Calculated properties

Crystal; Space group; Functional; Remark; Result
BAl4Sb5; I-4, No. 82; MACE-MPA-0 (machine-learned potential); -; "elastic constant C44 31.37 GPa; Poisson's ratio (Hill average) 0.319; Vickers hardness (empirical estimate) 3.595 GPa; longitudinal speed of sound in a polycrystal 4.508 km/s; transverse speed of sound in a polycrystal 2.325 km/s; elastic Debye temperature 257.0 K"
Al6RuNiRh4; I4/mmm, No. 139; PET-OMat-S (machine-learned potential); -; "elastic constant C44 110.2 GPa; Poisson's ratio (Hill average) 0.289; longitudinal speed of sound in a polycrystal 6.345 km/s; transverse speed of sound in a polycrystal 3.455 km/s; elastic Debye temperature 484.7 K"
In2Hf; P4/mmm, No. 123; PET-MAD-S 1.6 (machine-learned potential); -; "elastic constant C44 20.83 GPa; Poisson's ratio (Hill average) 0.313; longitudinal speed of sound in a polycrystal 3.489 km/s; transverse speed of sound in a polycrystal 1.820 km/s; elastic Debye temperature 212.2 K"
MgPdSrBa; R3m, No. 160; PET-OMat-S (machine-learned potential); -; "elastic constant C44 8.18 GPa; Poisson's ratio (Hill average) 0.345; longitudinal speed of sound in a polycrystal 3.056 km/s; transverse speed of sound in a polycrystal 1.487 km/s; elastic Debye temperature 146.9 K"
NbGe2; I4/mmm, No. 139; PET-OMat-S (machine-learned potential); -; "elastic constant C44 116.0 GPa; Poisson's ratio (Hill average) 0.237; longitudinal speed of sound in a polycrystal 5.435 km/s; transverse speed of sound in a polycrystal 3.192 km/s; elastic Debye temperature 412.3 K"
PtSeO4; I-4, No. 82; PBEsol; -; "elastic constant C44 21.13 GPa; Poisson's ratio (Hill average) 0.237; longitudinal speed of sound in a polycrystal 3.689 km/s; transverse speed of sound in a polycrystal 2.164 km/s; elastic Debye temperature 299.2 K"
ZnAgCa2; P4/mmm, No. 123; PET-OMat-S (machine-learned potential); -; "elastic constant C44 22.48 GPa; Poisson's ratio (Hill average) 0.266; longitudinal speed of sound in a polycrystal 3.731 km/s; transverse speed of sound in a polycrystal 2.108 km/s; elastic Debye temperature 237.2 K"
ordered Ga0.25Al0.75As; I-42m, No. 121; PET-OMAD-S (machine-learned potential); -; "elastic constant C44 48.25 GPa; Poisson's ratio (Hill average) 0.267; Vickers hardness (empirical estimate) 5.538 GPa; longitudinal speed of sound in a polycrystal 5.311 km/s; transverse speed of sound in a polycrystal 2.996 km/s; elastic Debye temperature 349.5 K"
ordered Cd0.5Zn0.5In2O4; R3m, No. 160; PET-MAD-S 1.6 (machine-learned potential); -; "elastic constant C44 36.70 GPa; Poisson's ratio (Hill average) 0.364; longitudinal speed of sound in a polycrystal 5.520 km/s; transverse speed of sound in a polycrystal 2.552 km/s; elastic Debye temperature 361.8 K"
ThCu2Sb2; P-3m1, No. 164; PET-OMat-S (machine-learned potential); -; "elastic constant C44 9.39 GPa; Poisson's ratio (Hill average) 0.362"
InZn2AgSe4; I-42m, No. 121; SevenNet-0 (machine-learned potential); -; "elastic constant C44 18.29 GPa; Poisson's ratio (Hill average) 0.367; longitudinal speed of sound in a polycrystal 3.554 km/s; transverse speed of sound in a polycrystal 1.631 km/s; elastic Debye temperature 184.0 K"
MgTiFe4; F-43m; PBEsol; doubtful; "elastic constant C44 107.2 GPa; largest spin moment on one atom 1.563 μB; Poisson's ratio (Hill average) 0.260; longitudinal speed of sound in a polycrystal 6.639 km/s; transverse speed of sound in a polycrystal 3.780 km/s; elastic Debye temperature 540.5 K"
HgZnSTe; R3m; MACE-MPA-0 (machine-learned potential); -; "elastic constant C44 14.23 GPa; Poisson's ratio (Hill average) 0.335; longitudinal speed of sound in a polycrystal 3.190 km/s; transverse speed of sound in a polycrystal 1.588 km/s; elastic Debye temperature 173.9 K"
Ga2NiPd; P4/mmm, No. 123; PET-OMat-S (machine-learned potential); -; "elastic constant C44 54.49 GPa; Poisson's ratio (Hill average) 0.383; longitudinal speed of sound in a polycrystal 4.448 km/s; transverse speed of sound in a polycrystal 1.934 km/s; elastic Debye temperature 271.5 K"
Zn2Ti3Si; P4/mmm, No. 123; PET-OMat-S (machine-learned potential); -; "elastic constant C44 83.95 GPa; Poisson's ratio (Hill average) 0.325; longitudinal speed of sound in a polycrystal 5.608 km/s; transverse speed of sound in a polycrystal 2.858 km/s; elastic Debye temperature 385.5 K"
Rh2LaB2O; I4/mmm, No. 139; MACE-MPA-0 (machine-learned potential); -; "elastic constant C44 69.14 GPa; Poisson's ratio (Hill average) 0.317; longitudinal speed of sound in a polycrystal 5.984 km/s; transverse speed of sound in a polycrystal 3.095 km/s; elastic Debye temperature 442.8 K"
Cs6OTe2; P-3m1, No. 164; PET-OMat-S (machine-learned potential); -; "elastic constant C44 3.74 GPa; Poisson's ratio (Hill average) 0.303; longitudinal speed of sound in a polycrystal 2.060 km/s; transverse speed of sound in a polycrystal 1.095 km/s; elastic Debye temperature 102.5 K"
NbTa2C2; R-3m; PET-OMAD-S (machine-learned potential); -; "elastic constant C44 125.0 GPa; Poisson's ratio (Hill average) 0.281; longitudinal speed of sound in a polycrystal 5.683 km/s; transverse speed of sound in a polycrystal 3.135 km/s; elastic Debye temperature 447.0 K"
NbMoRhAl; P4mm; PET-MAD-S 1.6 (machine-learned potential); doubtful: the cell is unstable against strain in DFT; "elastic constant C44 61.73 GPa; Poisson's ratio (Hill average) 0.335; longitudinal speed of sound in a polycrystal 5.723 km/s; transverse speed of sound in a polycrystal 2.852 km/s; elastic Debye temperature 382.3 K"
BiIrTi; F-43m, No. 216; LDA; -; "elastic constant C44 48.17 GPa; Poisson's ratio (Hill average) 0.360; longitudinal speed of sound in a polycrystal 4.254 km/s; transverse speed of sound in a polycrystal 1.990 km/s; elastic Debye temperature 246.5 K"
Al5Ni4Co; P4/mmm, No. 123; PET-OMat-S (machine-learned potential); -; "elastic constant C44 123.2 GPa; Poisson's ratio (Hill average) 0.299; longitudinal speed of sound in a polycrystal 6.595 km/s; transverse speed of sound in a polycrystal 3.529 km/s; elastic Debye temperature 513.3 K"
Li2Cd2PBi; R3m, No. 160; SevenNet-l3i5 (machine-learned potential); -; "elastic constant C44 13.10 GPa; Poisson's ratio (Hill average) 0.355; longitudinal speed of sound in a polycrystal 2.918 km/s; transverse speed of sound in a polycrystal 1.384 km/s; elastic Debye temperature 162.7 K"
PdLaSb; F-43m, No. 216; r²SCAN; -; "elastic constant C44 28.71 GPa; Poisson's ratio (Hill average) 0.315; longitudinal speed of sound in a polycrystal 4.106 km/s; transverse speed of sound in a polycrystal 2.133 km/s; elastic Debye temperature 238.3 K"
SnHf2Ba3O9; P-3m1, No. 164; PET-OMAD-S (machine-learned potential); -; "elastic constant C44 101.2 GPa; Poisson's ratio (Hill average) 0.246; longitudinal speed of sound in a polycrystal 5.972 km/s; transverse speed of sound in a polycrystal 3.466 km/s; elastic Debye temperature 472.8 K"